Simulation summary

Task: estimate the DFT (r2SCAN) result for an O atom (bonded to 1 In, 1 Ga and 1 Zn; to 2 In, 1 Ga and 1 Zn without the defect; 2.68 Å from the defect) at interstitial H (charge -1; as a hydroxyl; nearest metals Ga at 2.5 Å, Zn at 2.5 Å, Ga at 2.9 Å, Zn at 2.9 Å and Zn at 3.2 Å) in amorphous InGaZnO4 of low density (4.75 g/cm³) (remark: not checked against measurements; a learned potential made the glass; metals trap two of the electrons, and in HSE06 such forms are almost never as stable as charge +1; includes a lasting rearrangement of the glass; without the cell's charged background, about 0.2 eV higher per unit of positive charge; with the core hole its sign may differ).
Answer: O 1s XPS binding energy shift (initial-state approximation) referenced to the mean of all O sites in the defect-free film -0.47 eV and initial-state contribution to the O 1s binding energy shift, referenced to the same atom with no defect present -0.57 eV